First-principles data

crystal & symmetry & system & functional & remark & ΔH_f [eV per atom] \\
\hline
Ag2Zn5Al & I4/mmm & relaxed from I4mm & r²SCAN-L & doubtful: it includes the strain energy of another functional's geometry & 0.05 \\
ordered TiSe2.5S0.5 & Pm & - & rev-vdW-DF2 & - & -0.91 \\
InAl3STe5 & Cm & - & r²SCAN+rVV10 & - & -0.56 \\
ZrSnS2Se2 & Cm & - & PET-MAD-S 1.6 (machine-learned potential) & - & -1.05 \\
HfAl3C2N2 & C2/m & - & LDA & doubtful: it includes the strain energy of another functional's geometry & -0.70 \\
Ti5Ni4Pt & P4/mmm & - & PET-OMat-S (machine-learned potential) & - & -0.46 \\
Na2WBr6 & Fm-3m & - & PBEsol & - & -0.96 \\
Hf4FeCuP2 & Pm & - & HSE06 & doubtful: it includes the strain energy of another functional's geometry & -0.71 \\
Sr2HfS4 & Pbam & - & LDA & doubtful: it includes the strain energy of another functional's geometry & -2.04 \\
LiVPtHg & F-43m & - & HSE06 & - & -0.18 \\
Ag2HgSnSTe3 & Cc & - & LDA & doubtful: it includes the strain energy of another functional's geometry & -0.10 \\
Ba2PbTeO6 & C2/m & - & PBEsol & - & -1.93 \\
V2InC & P6_3/mmc & - & r2SCAN & - & -0.46 \\
NaAlSnPbO6 & R3 & - & SCAN & doubtful: it includes the strain energy of another functional's geometry & -1.97 \\
TaW2Ti4Nb2 & C2/m & - & MACE-MPA-0 (machine-learned potential) & - & 0.01 \\
CoRh2Se4 & C2/m & - & SevenNet-l3i5 (machine-learned potential) & - & -0.34 \\
NdScAs & I4/mmm & - & PBEsol & - & -1.06 \\
Pb2Si2CGe3 & Cmm2 & - & r2SCAN & - & 0.44 \\
ScRhAuSn & I-4m2 & - & WC & doubtful: it includes the strain energy of another functional's geometry & -0.66 \\
ZnNiN & P4/mmm & - & r2SCAN & - & 0.16 \\
Sn2Zn5S7 & R3m & - & MS1 & doubtful: it includes the strain energy of another functional's geometry & -0.58 \\
ordered Mg0.75Zn0.25S & P-43m & - & MACE-MPA-0 (machine-learned potential) & - & -1.26 \\
CaScIrPt & Amm2 & - & MACE-MPA-0 (machine-learned potential) & doubtful: it relaxed to a cell whose proportions differ from the given one's by over 8% & -0.67 \\
Nb5Au & C2/m & - & PET-MAD-S 1.6 (machine-learned potential) & - & -0.07 \\